Compound  Symmetry  Case  Theory  Remark  Surface formation energy [J m⁻²]
Sc4RuPd3  P4/mmm  (110) surface, 9.1 Å film  SevenNet-0 (machine-learned potential)  -  1.07
VFePt2  Pmmn  (100) surface, 8.6 Å film  BEEF-vdW  doubtful: it includes the strain energy of another functional's geometry  1.89
trigonal Ni3 Sr2  P-3m1  (11-20) slab, 8.1 Å thick film  SG4  doubtful: it includes the strain energy of another functional's geometry  1.02
tetragonal ordered BaSe$_{0.5}$Te$_{0.5}$  P4/mmm  (110) slab, 16.9 Å thick film  PET-OMat-S (machine-learned potential)  -  0.24
Zr2PtGe  P21/m  (100) surface, 10.2 Å film  MACE-MPA-0 (machine-learned potential)  -  1.63
tetragonal Ca2 Sr1 Zn3  P4/mmm  (101) slab, 10.5 Å thick film  MACE-MPA-0 (machine-learned potential)  -  0.64
VNi3  P63/mmc  (10-10) surface, 8.5 Å film  r²SCAN+rVV10  -  2.89
Zn5SeTe4  Cm  (010) surface, 8.5 Å film  DFT (PBEsol)  -  0.33